Calculated properties

r²SCAN run on MgCo2Al3 (P4/mmm, no. 123) finished: NN Co–Al separation = 2.43 Å, nearest-neighbour spacing d(Mg–Mg) = 2.89 Å
r²SCAN run on Zr8Ga2C3N3 (P-3m1, no. 164) finished: main component V_zz of the EFG tensor at Ga = -16.3 ×10²¹ V/m², quadrupole asymmetry parameter for gallium = 0.00, modulus of the gallium nuclear quadrupole coupling e²Qq/h = 67.5 MHz, frequency of the uppermost Ga NQR line = 33.8 MHz
r²SCAN run on NiPd5 (R32) finished: d ln M/d ln V = 0.16, hydrostatic bulk modulus = 180 GPa
r²SCAN run on NiRh2Pt (P4/mmm, no. 123) finished: average net Bader charge per Ni atom = 0.39 e, average net Bader charge per Rh atom = 0.02 e, average net Bader charge per Pt atom = -0.42 e
r²SCAN run on filled skutterudite YbCo4P12 finished: bulk modulus B = 149 GPa
r2SCAN+U+rVV10 run on PbVBr4 (C2/m, no. 12) finished: CBM effective mass = 1.40 m0
r2SCAN+rVV10 run on Ca3AsCl3 (Pm-3m, no. 221) finished: main component V_zz of the EFG tensor at Ca = -5.04 ×10²¹ V/m², quadrupole asymmetry parameter for calcium = 0.00, modulus of the calcium nuclear quadrupole coupling e²Qq/h = 4.98 MHz, frequency of the uppermost Ca NQR line = 1.07 MHz, main component V_zz of the EFG tensor at As = 0.00 ×10²¹ V/m², main component V_zz of the EFG tensor at Cl = -5.07 ×10²¹ V/m²
r2SCAN+rVV10 run on CaPbSn2Cl8 (P-1) finished: Cl 3p orbital occupancy per atom = 5.5, mean energy of the filled chlorine 3p states measured from the valence band edge = -2.39 eV
r2SCAN+rVV10 run on NaEu2Te3 (C2/c, no. 15) finished: Eu 5d orbital occupancy per atom = 1.6, Eu 4f orbital occupancy per atom = 6.7, barycentre of the filled part of the Eu 4f band referenced to the Fermi energy = -0.43 eV, Te 5s orbital occupancy per atom = 1.6, barycentre of the filled part of the Te 5s band referenced to the Fermi energy = -10.10 eV, Te 5p orbital occupancy per atom = 4.6
r2SCAN+rVV10 shifted to the HSE06 gap run on Ba4PNI2 (P2/m, no. 10) finished: n_c(589 nm) = 2.58, refractive index at 589 nm for light polarized along b = 2.64, refractive index n at 589 nm for polarisation normal to (100) = 2.64
r2SCAN+rVV10 run on TiW2Se2S4 (P3m1) finished: S 3p orbital occupancy per atom = 4.3, barycentre of the filled part of the S 3p band referenced to the Fermi energy = -4.20 eV
r2SCAN+rVV10 run on C9H5ClN2O2 (P-1, no. 2) finished: hole effective mass at 6° from the b axis = 9.8 m0, effective hole mass along a direction tilted 7° from the normal to the a–b plane = 15 m0